Simulation summary

With DFT-PBEsol, we obtain for the (100) surface plane of SnAg₂Te₃ [Cmc2₁] (6.7 Å thin film) an ionization potential of 5.12 eV.
Calculations on InSbSeTe₂ [R3̄m] with SevenNet-l3i5+D3(BJ) (machine-learned potential) yield a volume of 28.7 Å³ per atom.
Calculations on a neutral vacancy on the Cu sublattice (VCu) in Cu₆Pt [R3̄] (28-atom supercell) with DFT-r2SCAN yield a mean outward shift of the defect site's first shell of neighbours of -0.019 Å and a largest shift of a host atom of 0.050 Å.
With DFT-PBEsol, we obtain for the (010) surface plane of AlRu₃NbTi [Amm2] (4.3 Å thin film) a density of states within about 0.2 eV of the Fermi level of 0.699 states/eV per atom.
With DFT-HSE06, we obtain for a substitutional Ba impurity at the Ti site (BaTi) in cubic dititanium carbide (Ba doping level: 3.12%) a density of states within about 0.4 eV of the Fermi level of 0.331 states/eV per atom.
Calculations on Al2SeSCl2 [Pm] with r²SCAN+D3(BJ) yield a shear modulus (Hill average) of 14.96 GPa, a Young's modulus (Hill average) of 37.80 GPa, an energy of mixing from AlSCl and AlSeCl in the P3m1 structure of 2.907 meV/atom and a Poisson's ratio (Hill average) of 0.263.
Calculations on ordered Ba₀.₅Ca₀.₅Al₂O₄ [Pm] with DFT-PBEsol (remark: doubtful) yield a mean electron effective mass of 1.35 electron masses.
With DFT-r2SCAN, we obtain for the (110) surface plane of Sn₃PdPt₂La₂Ca [Amm2] (7.9 Å thin film) (remark: doubtful) a density of states within about 0.2 eV of the Fermi level of 0.508 states/eV per atom.
With DFT-HSE06, we obtain for the (110) surface plane of AlCu₄Y₅ [P4/mmm] (9.7 Å thin film) a density of states within about 0.2 eV of the Fermi level of 0.686 states/eV per atom.
With DFT-r2SCAN, we obtain for MoSeTe [P63mc] (remark: doubtful: it includes the strain energy of another functional's geometry) a formation energy of -0.52 eV per atom.
With DFT-r2SCAN, we obtain for ordered Hf₀.₅Ti₀.₅Rh₃ [P4/mmm] a lattice constant a of 5.485 Å and a lattice constant c of 3.853 Å.
Calculations on a neutral vacancy on the Ag sublattice (VAg) in SnAg₂PdMg₄ [R3̄m] (vs. pure elements, 32 atoms/cell) with DFT-PBEsol yield a formation energy of 0.47 eV.
Calculations on a neutral vacancy on the O sublattice (VO) (site 1 of 2) in WCoMg₂O₆ [R3] (vs. pure elements, 40 atoms/cell) with DFT-r2SCAN yield a formation energy of 6.17 eV.
With DFT-r2SCAN, we obtain for a substitutional Cu impurity at the Zn site (CuZn) in InZnGeAs₃ [Cm] (1 of 6 replaced) a density of states within about 0.4 eV of the Fermi level of 0.144 states/eV per atom.
Calculations on the (001) surface plane of orthorhombic perovskite barium hafnium sulfide (3.5 Å thin film) with SG4 yield an ionization potential of 4.63 eV.
Calculations on a substitutional Pb impurity at the In site (PbIn) in ordered ZnIn₁.₅Al₀.₅O₄ [R3̄m] (1 of 6 replaced) with DFT (LDA) (remark: doubtful) yield a net spin moment of the cell of 0.116 μB and a largest spin moment on one atom of 0.053 μB.
Calculations on a neutral Zn-on-Cd antisite (ZnCd) (site 1 of 6) in ZnCd₆S₂Se₅ [R3m] (vs. pure elements, 42 atoms/cell) with SevenNet-0 (machine-learned potential) yield a formation energy of -0.17 eV.
With MS-PBEl, we obtain for the (001) surface plane of PtIrCa₄ [C2/c] (10.5 Å thin film) (remark: doubtful: it includes the strain energy of another functional's geometry) a surface energy of 0.75 J/m².
With r²SCAN+D4, we obtain for Cd12Zn4S4AsSe11 [P3m1] (remark: doubtful: the moment doesn't fit the electron count, so bands are partly filled on this k-mesh) a largest spin moment on one atom of 0.264 μB.
With DFT-PBEsol, we obtain for the (110) surface plane of CuPt₅Mg₄ [P4/mmm] (8.3 Å thin film) a work function of 4.33 eV.
Calculations on W substituting for Ta (site 2 of 2) in Ta3Ti2VC6 [P-1] (1 in 6) with DFT-PBEsol yield a density of states within about 0.4 eV of the Fermi level of 0.361 states/eV per atom.
Calculations on Mo₃TaTi₂ [P4mm] with DFT-r2SCAN yield a density of states within about 0.2 eV of the Fermi level of 1.095 states/eV per atom.
With DFT-r2SCAN, we obtain for the (100) surface plane of Ga₂MoTa₂ [P4/mbm] (13.4 Å thin film) a computed band gap of 0.00 eV.
Calculations on a neutral vacancy on the Y sublattice (VY) in ScLuY₂O₆ [P6̄m2] (vs. pure elements, 30 atoms/cell) with DFT-PBEsol yield a formation energy of 12.71 eV.
With SG4, we obtain for a substitutional Te impurity at the Se site (TeSe) (site 3 of 4) in AuPSe₄ [P1̄] (1 of 24 replaced) (remark: doubtful: it includes the strain energy of another functional's geometry) a substitution energy of 0.32 eV.
With DFT-PBEsol, we obtain for a (010) film of CuGeSiP3 (about 8 Å thick (on the ordered crystal's own axes), with Sb for the outermost P) a mean distance to the nearest neighbour of 2.268 Å, a height between the outermost atoms of 7.420 Å and a distance from a replaced site to the nearest atom of the rest of the film of 2.497 Å.
With DFT-PBEsol, we obtain for a substitutional Hg impurity at the Al site (HgAl) in AlZr₃C₂ MAX phase [P6₃/mmc] (1 of 6 replaced) a density of states within about 0.4 eV of the Fermi level of 0.358 states/eV per atom.
With DFT (LDA), we obtain for a substitutional Re impurity at the Si site (ReSi) (4-fold site) in Pt₂Si₃ [P6₃/mmc] (1 of 18 replaced) (remark: doubtful: it includes the strain energy of another functional's geometry) a substitution energy of 3.05 eV.
Calculations on a substitutional Sb impurity at the S site (SbS) (site 2 of 2) in discandium trisulfide [Fddd] (1 of 24 replaced) with AM05 (remark: doubtful: it includes the strain energy of another functional's geometry) yield a substitution energy of 3.41 eV.
Calculations on BeGeSb₂ [I4̄2d] with PET-OMat-S (machine-learned potential) yield a volume of 26.1 Å³ per atom.
Calculations on S substituting for P (site 2 of 2) in In8N3P2As3 [Pm] (1 in 4) with DFT-r2SCAN yield a substitution energy of -1.14 eV.
With DFT-r2SCAN, we obtain for a substitutional Ti impurity at the Zn site (TiZn) in stannite-type ZnCu₂SiTe₄ (1 of 5 replaced) a lattice constant a of 6.007 Å, a lattice constant c of 11.88 Å, a mean distance from the doped site to its 4 nearest neighbours of 2.771 Å and a change in volume per atom of 0.831 %.